formula	symmetry	system	theory	remark	result
(100)-oriented Fe₃Pt₄Ni₂ surface	C2/m, no. 12	7.8 Å film	SevenNet-0 (machine-learned potential)	-	surface formation energy 1.7 J m-2
Sc4Pt2PdAg	R-3m	-	DFT-r2SCAN	-	a 4.683 Å; c 22.95 Å
Cu2ZnGeTe4	I-42m	Nb substituting for Cu, 1 in 8	DFT-r2SCAN	-	a 6.082 Å; c 12.12 Å; avg. dopant–NN distance (4 neighbors) 2.689 Å; ΔV_atom/V_atom 2.912 %
YZr₂Ga₉	P4/mmm, no. 123	-	DFT-HSE06	doubtful	D(E) averaged from about 0.4 eV below to about 0.4 eV above E_F 0.326 states/eV per atom
(110)-oriented BaCaZn surface	P4/mmm, no. 123	8.2 Å film	PET-OMAD-S (machine-learned potential)	-	surface formation energy 0.4 J m-2
ScNi₄Cu	F4̄3m, no. 216	neutral nickel-site vacancy, 24-atom cell	DFT-r2SCAN	doubtful: the cells may be in different spin or electronic states, so their differences needn't come from the stated change	D(E) averaged from about 0.4 eV below to about 0.4 eV above E_F 0.810 states/eV per atom
CeTiGe	P4/nmm	-	DFT-r2SCAN	-	magnetic moment 0.8 μB/atom
Sn3P4	R-3m	-	PET-MAD-S 1.6 (machine-learned potential)	-	atomic volume 24 Å³/atom
Na₂MgSnSe₄	I4̄, no. 82	-	PET-OMAD-S (machine-learned potential)	without LO-TO splitting	maximum zone-center phonon frequency (no LO-TO splitting) 299 1/cm
YTiNO₂	I2₁2₁2₁, no. 24	neutral titanium-site vacancy, 40-atom cell	GW (G₀W₀@HSE06)	-	calculated electronic gap between occupied and empty levels 1.827 eV
Sc₃CuZn₃Si₂	P31m, no. 157	tin atom occupying a silicon lattice site, 1 in 6	DFT-PBEsol	-	D(E) averaged from about 0.4 eV below to about 0.4 eV above E_F 0.326 states/eV per atom
Sr₉Al₈SnSi₁₈	C2/m, no. 12	close pair	DFT-HSE06	-	D(E) averaged from about 0.4 eV below to about 0.4 eV above E_F 0.155 states/eV per atom